## SnPbCl4 (tin lead chloride) [#2]
B1WC results
remark: doubtful: it includes the strain energy of another functional's geometry
enthalpy of mixing ΔH_mix from the P21/m end members PbCl2 and SnCl2: 3.333 meV atom⁻¹